First-principles data

With r2SCAN ΔSCF on r2SCAN+rVV10 geometries, we obtain for a C atom (bonded to H and 2 C; one of 5 alike) of intact adsorbed aniline on hydroxylated anatase TiO2(001), with 4.7 terminal OH per nm² (coverage 0.78 per nm²) (remark: the real surface's full reconstruction is left out) a binding energy E_b of the carbon 1s level with respect to the vacuum level of the surface without adsorbates (calibrated to one measured line) of 289.91 eV. With r2SCAN+rVV10, we obtain for the band of the Hf-O stretch of O bonded to Hf and Si (mixed with the antisymmetric Hf-O stretch of O bonded to three Hf and Si; one mode per cell) at the reacting site after the step O-H* + SiCl4 → O-SiCl3* + HCl on hydroxylated m-HfO2(-111) (2.3 terminal OH and 2.3 μ-OH per nm²) (1.3 nm² cell) (remark: not checked against measurements; the product may have lower forms) an infrared intensity I_⊥ (per cell, field perpendicular to the surface plane) of 26 km/mol. Calculations on an O atom (bonded to 4 In; 2.86 Å from the defect) at an O vacancy holding two H (charge 0; as two H on metals; the missing O was bonded to 2 In and 1 Zn; nearest metals Zn at 2.0 Å, In at 2.2 Å, In at 2.5 Å, Zn at 2.7 Å and In at 3.5 Å) in amorphous In-Zn oxide (In:Zn = 5:1) with DFT (r2SCAN) (remark: such values missed their lab check; a learned potential made the glass; includes a lasting rearrangement of the glass) yield a C_Q(¹⁷O) of 4.56 MHz and an EFG asymmetry parameter η of 0.48. With hybrid DFT (HSE06), we obtain for a Bi-for-La substitution (BiLa) in A-lanthanum sesquioxide (net spin 0 μB at charge 0 and 1 μB at charge -1, in a metastable form at charge 0) (remark: one charge is never the lowest (negative U); the host also self-traps holes; such barriers missed their lab check, and real ones can be far lower) a ΔE_b for hole capture, q = -1 (classical, from potential energy curves along the configuration coordinate) of 2.04 eV. With ωB97M-V/SMD//B3LYP-D4, we obtain for the aqueous cleavage of the Si-N bond of Si(SiH3)2(NH2)-NHSiH3 (a cluster model of silicon-rich nitride) by OH⁻ (3 further explicit waters, etchant at 1 mol/L, associative path) (remark: this method missed its lab check; in ωB97M-V/SMD it lies below a neighboring minimum, so is no barrier from that side) a relative Gibbs energy of TS4 (hydrogen transfer, 25 °C, separated reactants taken as zero) of 36.9 kJ/mol. With r2SCAN ΔSCF on r2SCAN+rVV10 geometries, we obtain for an F atom (bonded to C; one of 6 alike) of intact adsorbed hexafluoroacetylacetone (enol) on F-terminated amorphous Al2O3 (7.2 F nm⁻²) (coverage 0.90 per nm²) (remark: not checked against measurements; one small patch, and a learned potential made the glass; the surface is metastable, as it has a lower form) a core-level F 1s binding-energy shift relative to F bonded to C in gaseous Hhfac, a mean over 6 such atoms of 0.21 eV, an initial-state part of the F 1s shift (relative to F bonded to C in gaseous Hhfac, a mean over 6 such atoms) of 0.79 eV and a final-state (screening) part of the F 1s shift (relative to F bonded to C in gaseous Hhfac, a mean over 6 such atoms) of -0.58 eV. With optB88-vdW//rev-vdW-DF2, we obtain for MoOBr* → MoBr* + O* on Si-terminated Mo3Si(110) with 17.7 Si/nm² preadsorbed (1.35 nm² cell) (remark: the same calculation in rev-vdW-DF2 missed its lab check on clean surfaces' barriers; the surface itself rearranges; the saddle has no imaginary mode on a rigid slab; the search may have missed a lower arrangement of the layer) a transition-state energy relative to the adsorbed reactant of 0.51 eV. Calculations on h-BN-like bulk AlN (layers kept flat) with 2.08% cation-site Si and 2.08% anion-site C substitution (stress-free, one quasi-random Al47SiCN47 cell) with HSE06 on r2SCAN+rVV10 geometries (remark: not checked against measurements) yield a relative energy (wurtzite phase = 0) of 229.5 meV per formula unit. With ωB97M-V/C-PCM//B3LYP-D4, we obtain for the cleavage of the Si–N bond of the silicon nitride cluster model Si(NH2)3-NH2 by HF in aqueous solution (no further explicit waters, etchant at 1 mol/L, associative path) (remark: this method missed its lab check; ωB97M-V's Si-N barriers are far below those from measured etch rates) a largest free energy barrier at 25 °C measured from the reactants or any preceding minimum of 35.0 kJ/mol and a common logarithm of the transition-state theory (TST) rate per bond per second in 1 molar etchant at 25 °C of 6.7. Calculations on CH3N(CH2)CH2CH2N(CH3)CH3 adsorbed on Al-terminated Ni2Al3(10-11) with rev-vdW-DF2 yield a d_min(C–Al), adsorbate C to surface Al of 2.08 Å, a d_min(N–Al), adsorbate N to surface Al of 2.12 Å, a max. C-N bond length (adsorbate) of 1.53 Å and an internal C-C bond length of the adsorbate of 1.54 Å. Calculations on burnt lime (CaO) [Fm-3m] (in tension along [111], other stresses relaxed) with DFT (r2SCAN) (remark: past the first instability in r2SCAN) yield a true stress at 20% elongation of 39.0 GPa, a true stress at 22.5% elongation of 42.6 GPa, a true stress at 25% elongation of 45.8 GPa, a true stress at 27.5% elongation of 48.4 GPa, a true stress at 30% elongation of 50.7 GPa and a true stress at 32.5% elongation of 52.5 GPa. Calculations on Si on O's site in bixbyite In2O3 [Ia-3] (charge +4, Si relaxed off the site, like an interstitial beside a vacancy, no free-carrier scattering, 1e20 defects/cm³) with PBEsol (partly with r2SCAN force constants) + T-matrix and Boltzmann transport (remark: the same calculation in r2SCAN missed its lab check on dopants that give free carriers) yield a lattice thermal conductivity κ_L at 300 K in the mass-only approximation for defect scattering of 12.8 W/(m·K). With hybrid DFT (HSE06), we obtain for a Ge–Mg defect pair (GeZr–MgZr) in monoclinic zirconium(IV) oxide (charge -1, spin 1/2, about C1 symmetry, nucleus: Mg with 6 O at 2.07 to 2.32 Å, part of the defect, 2.91 Å from the atom with the most spin) (remark: this charge is never the stable one) a C_Q(²⁵Mg) of 8.43 MHz, an EFG asymmetry parameter η of 0.46 and an atomic spin population (Voronoi partitioning) of 0.002 electrons. Calculations on the bimolecular gas-phase exchange WF6 + GeH4 → WHF5 + GeH3F with transition-state theory with Eckart tunneling on ωB97M-V//ωB97X-D3(BJ) (remark: not checked against measurements) yield a log₁₀ of the rate coefficient in cm³ molecule⁻¹ s⁻¹ at 100 °C in the high-pressure limit of -32.5, a log₁₀ of the rate coefficient in cm³ molecule⁻¹ s⁻¹ at 200 °C in the high-pressure limit of -28.3, a log₁₀ of the rate coefficient in cm³ molecule⁻¹ s⁻¹ at 300 °C in the high-pressure limit of -25.6 and a log₁₀ of the rate coefficient in cm³ molecule⁻¹ s⁻¹ at 400 °C in the high-pressure limit of -23.6. With r2SCAN on HSE06 geometries, we obtain for a Zn–Zr defect pair (ZnAl–ZrAl) in wurtzite aluminium nitride (charge -1, spin 1/2, about Cs symmetry, nucleus: Zn with 4 N at 1.99 to 2.06 Å, part of the defect, 2.87 Å from the atom with the most spin) (remark: the sign means little, as η is near 1) a zinc-67 nuclear quadrupole coupling constant (NQCC) of -14.0 MHz. Calculations on a C atom (in a molecule with no bond to the surface; bonded to 3 H and C; one of 3 alike) of intact adsorbed (3-aminopropyl)triethoxysilane on α-cristobalite SiO2 (101) with a trimethylsiloxy grafting density of 2.4 nm⁻² and a surface OH density of 2.4 nm⁻² (coverage 0.61 per nm²) with PBEsol ΔSCF on r2SCAN+rVV10 geometries (remark: not checked against measurements; one of several forms of this termination) yield a core-level C 1s binding-energy shift (relative to C bonded to 3 H and C in gaseous APTES) of -0.33 eV. With HISS, we obtain for C on O's site with added H near the interface of amorphous Al2O3 on amorphous In3GaZn2O8 (0.3 Å into the amorphous Al2O3 from interface 1) (remark: one site in one model; includes a wider rearrangement of the stack; an unsure charge correction; the passivant doesn't stay bonded at the defect; not checked against measurements) an E_b(H) at E_F = E_V of a-In3GaZn2O8 (vs. free H atom, E_b > 0 means bound) of 6.10 eV, an energy required to remove the H atom to a free atom, with the Fermi level at midgap of amorphous In3GaZn2O8 of 4.51 eV and a H binding energy with E_F at the conduction band edge of a-In3GaZn2O8 (free-atom reference, positive = bound) of 3.67 eV. Calculations on a surface Cu atom (bonded to 9 Cu, and to N of the adsorbate; 0.2 Å above the adsorbate-free surface's top heavy atom) beside intact adsorbed SiH2(NHtBu)2 on pristine Cu(111) (coverage 0.67 per nm²) with r2SCAN+rVV10 yield a d_min(Cu–Cu) of 2.50 Å, a max. Cu-Cu bond distance of 2.63 Å and a Cu(surface)-N(adsorbate) bond distance of 2.22 Å. Calculations on V_Ga close to the coherent Al0.25Ga0.75N/GaN(0001) heterointerface, Al0.25Ga0.75N strained to GaN (1.6 Å into the Al0.25Ga0.75N from interface 1, the Ga face, (0001), of GaN against Al0.25Ga0.75N, at a site bonded to 4 N, Fermi level at the VBM of GaN, against α-Ga) with hybrid DFT (HSE06) (remark: one site in one model; a hybrid's energy for a metal is a doubtful reference; not checked against measurements) yield a formation energy (q = 0) of 7.82 eV, a formation energy (q = -1) of 9.21 eV, a formation energy (q = -2) of 10.94 eV and a formation energy (q = -3) of 13.16 eV. Calculations on a C atom (in C6H18N3Zr; bonded to 3 H and N; one of 6 alike) of the adsorbed product of the step Zr(NMe2)4 → Zr(NMe2)3* + NMe2* on clean (100) surface of TiN (coverage 0.86 per nm²) with r2SCAN ΔSCF on r2SCAN+rVV10 geometries (remark: its lab check passed, but had no case like this; the program warned about the relaxation's electronic state; the product may have lower forms; the hole is probably overscreened in this small cell) yield a C 1s BE (vs. E_F, one-point calibration to experiment) of 286.61 eV. With DFT (r2SCAN), we obtain for an O atom (bonded to 2 In and 1 Ga; 3.15 Å from the defect) at an O vacancy holding one H (charge +1; as H on metal; the missing O was bonded to 4 In; nearest metals In at 2.1 Å, In at 2.3 Å, In at 2.5 Å, In at 2.6 Å and Ga at 3.3 Å) in amorphous mixed oxide of indium, gallium and zinc in the atomic proportions 4:1:1 (remark: not checked against measurements; a learned potential made the glass; without the cell's charged background, about 0.2 eV higher per unit of positive charge; with the core hole its sign may differ) an O 1s BE shift (initial state only) vs. mean O BE of the defect-free film of 0.56 eV and an initial-state O 1s core-level binding energy shift relative to the same atom in the defect-free structure of 0.21 eV. Calculations on polar orthorhombic (Pca21) HfO2 with Al on 3.12% of the cation sites and H on 1.56% of the anion sites (stress-free, one quasi-random Hf31AlO63H cell) with hybrid DFT (HSE06) (remark: not checked against measurements) yield an a-axis length of 5.244 Å, a cell length b of 5.020 Å and a lattice parameter c of 5.044 Å. With dielectric-dependent r2SCAN hybrid on r2SCAN geometries, we obtain for Si on Sb's site at the Sb core of the 30° Shockley partial in AlSb [F-43m] (Burgers vector 1/6⟨112⟩, line along ⟨110⟩, glide plane (111), core structure: glide set, with its core atoms paired along the line, one defect per 17.5 Å of line) (remark: the same calculation in r2SCAN missed its lab check in Si; includes the potential of a charged line, which depends on the cell) a defect–dislocation binding energy for q = -1, positive for attraction of 0.41 eV. With hybrid DFT (HSE06), we obtain for V_O with SH added, near the amorphous Al2O3/amorphous InGaZnO4 interface (0.6 Å into the amorphous Al2O3 from interface 1) (remark: one site in one model; a lower structure may be missing; the passivant doesn't stay bonded at the defect; its depth differs with its charge; not checked against measurements) a binding energy (positive if bound) relative to a free SH radical, charge +2 before and after of -0.78 eV. Calculations on O_i near the Al2SiO5/GaN(0001) interface (4.6 Å into the amorphous Al2SiO5 from interface 2, the N face, (000-1), of GaN against Al2SiO5, bonded to 2 Al + 1 O at charge 0, bonded to 2 Al at charge -2) with hybrid DFT (HSE06) (remark: one site in one model; the defect moves or rebonds away from this site; its depth differs with its charge) yield a total spin magnetisation in charge state -2 of 0.00 μB, a nearest-neighbor distance of the O atom, to Al, charge state -2 of 1.733 Å and an IAO charge of the O atom, charge state -2 of -0.93 e. With G0W0@ωB97X-D3(BJ)//ωB97X-D3(BJ), we obtain for gaseous MnEt(CO)5 (name: pentacarbonyl(ethyl)manganese) (remark: not checked against measurements) a negative of the energy of occupied level 7 relative to vacuum, counted from the highest, degenerate levels grouped of 14.2 eV, a negative of the energy of occupied level 8 relative to vacuum, counted from the highest, degenerate levels grouped of 14.6 eV, a negative of the energy of occupied level 9 relative to vacuum, counted from the highest, degenerate levels grouped of 14.7 eV, a negative of the energy of occupied level 10 relative to vacuum, counted from the highest, degenerate levels grouped of 15.0 eV, a negative of the energy of occupied level 11 relative to vacuum, counted from the highest, degenerate levels grouped of 15.0 eV and a negative of the energy of occupied level 12 relative to vacuum, counted from the highest, degenerate levels grouped of 15.9 eV. With r2SCAN+rVV10 with HSE06 band edges, we obtain for a Mo-for-Ga substitution (MoGa) in AlGaSb2 [P-4m2] (an ordered alloy) (remark: spin-orbit coupling matters here, and is left out; less sure for a partly filled d or f shell; a charge may not be stable) an acceptor level (0/−1) above E_v of 1.08 eV and an acceptor level (0/−1) below E_c of 0.01 eV. With DFT (r2SCAN), we obtain for a W–vacancy defect pair (WIn–VZn) in indium gallium zinc oxide (InGaZnO4) [P2/m] (with its cations ordered, on the In site with 6 O neighbours at a mean 2.19 Å, net spin 1 μB at charge +2 and 0 μB at charge +1) (remark: one charge would lose its carrier to a band; such energies were too low in their lab check) a vertical emission energy for radiative capture of an electron by the defect in charge state +2 of 1.62 eV and a Franck-Condon photoionization energy for hole release from charge +2 of 0.17 eV. With DFT-PBEsol, we obtain for a Hf interstitial defect (Hf_i) in wurtzite beryllium monoxide (in the lowest form on its migration path) (remark: a rival form or path lies close; not checked against measurements) a minimum principal component of the elastic dipole tensor, charge state +2, Fermi level at the valence band maximum (positive for expansion) of 27.9 eV, an intermediate principal component of the defect elastic dipole in charge state +2, Fermi energy at the valence-band maximum, positive for a defect that expands the host of 30.0 eV and a highest elastic dipole principal value for the defect with charge +2, Fermi level at the top of the valence band (expansion positive) of 42.1 eV. Calculations on an O vacancy near the interface of an amorphous HfO2 layer on a MoS2 monolayer (4.3 Å into the amorphous HfO2 from interface 2, at a site bonded to 4 Hf) with r2SCAN+rVV10 (remark: one site in one model; one charge is only metastable; includes a wider rearrangement of the stack; not converged with the cell's size; a lower structure may be missing; the same calculation in HSE06 missed its lab check) yield a (+2/+1) charge transition level above the VBM of monolayer MoS2 of 3.16 eV. With ωB97M-V//r2SCAN+rVV10, we obtain for N2O adsorption on OH- and H-covered Ge(100)-2×1, one OH and one H per dimer, all OH on the same side of the row (coverage 0.78 per nm², reacted: split into N2 (unbound) and O (on Ge), 1 N-O bond opened) (remark: not checked against measurements; other products may be lower) a reactive adsorption energy from the gas (negative if exothermic) of -3.90 eV. Calculations on an O atom (bonded to 2 In, 1 Ga and 1 Zn; to 1 In, 1 Ga and 1 Zn without the defect; 3.53 Å from the defect) at an O vacancy (charge 0; the missing O was bonded to 1 In, 1 Ga and 1 Zn; nearest metals Zn at 1.6 Å, Ga at 1.6 Å, In at 2.2 Å, Ga at 3.2 Å and Ga at 3.7 Å) in amorphous mixed oxide of indium, gallium and zinc in the atomic proportions 3:2:1 with DFT (r2SCAN) (remark: such values missed their lab check; a learned potential made the glass) yield a C_Q(¹⁷O) of -3.35 MHz and an EFG asymmetry parameter η of 0.33.